{"formula": "NbWS3Se", "sg": "#160", "xc": "GFN1-xTB (tight binding)", "density of states within about 0.2 eV of the Fermi energy [states/eV per atom]": 0.741}